compound, symmetry, case, functional, remark, result
Sc5InGaN7 (scandium indium gallium nitride), R3m, -, MACE-MPA-0 (machine-learned potential), -, ΔE_f -1.3 eV atom⁻¹
beta-RbCrCl3, C2/m, "(100) facet, 6.0 Å thick film", PBEsol, not the ground state, largest single-site spin moment (m_max) 3.490 Bohr magnetons
Ca2OS, Pmmn, -, PBEsol, -, arithmetic mean of the Voigt and Reuss shear moduli 41.91 GPa; Young's modulus E in the Hill approximation 105.5 GPa; Poisson's ratio from the Hill-averaged bulk and shear moduli 0.259; polycrystalline longitudinal sound velocity 6.735 km s⁻¹; transverse acoustic velocity v_T in polycrystalline form 3.843 km s⁻¹; elastic Debye temperature θ_D 478.6 K
Mg2Cd3S2Se3, Cm, -, r2SCAN, -, lattice parameter a 21.88 Å; lattice parameter b 4.205 Å; cell parameter along the c axis 5.930 Å
Mg4Zn4S5Te3, P3m1, "neutral Te vacancy (site 1 of 3), 64-atom cell", HISS, -, calculated maximum gap around the Fermi energy 1.329 eV; calculated energy gap between occupied and unoccupied states 1.329 eV
Au3Ag2In2 intermetallic, P-1, -, WC, doubtful: it includes the strain energy of another functional's geometry, ΔE_f -0.1 eV atom⁻¹
Sn3Ge3Si4, Cm, "P substituting for Ge (next to 1 Ge, 1 Si and 2 Sn), 1 in 9", LDA, doubtful: it includes the strain energy of another functional's geometry, substitutional energy 0.4 eV
FeRh4 intermetallic, I4/mmm, -, r2SCAN, not the ground state, lattice parameter a 2.704 Å; cell parameter along the c axis 18.51 Å
RaMg2S3 (radium magnesium sulfide), Immm, "(010) facet, 10.4 Å thick film", HSE06, -, valence band maximum below the vacuum level 5.5 eV
B20 NiSi, P213, "Bi substituting for Ni, 1 in 16", optB88-vdW, "doubtful: the average over energy may be far from the value at the Fermi level itself, and can even change the other way", average DOS within approximately ±0.4 eV of the Fermi level 0.392 states/eV per atom
ZrTi2SnS8, P3m1, "As substituting for S (site 2 of 8), 1 in 24", r2SCAN+D3(BJ), -, substitutional energy 3.0 eV
CuSnSbSe3, P21/m, "(010) facet, 8.0 Å thick film", HSE12s, -, calculated smallest valence-to-conduction band gap at the same k-point 1.084 eV
Ti2MoAu intermetallic, Fm-3m, -, EAM (force field), -, atomic volume 18 Å³ per atom
Au2Cu, P-62m, "neutral N interstitial, 27-atom cell, Au-rich", HSE06, doubtful: it includes the strain energy of another functional's geometry, energy of formation 3.7 eV
PbSn3Se4 (lead tin selenide), Cmmm, -, PET-OMAD-S (machine-learned potential), -, atomic volume 27 Å³ per atom
Ca3MgC6, Pm, -, PET-MAD-S 1.6 (machine-learned potential), -, ΔE_f -0.2 eV atom⁻¹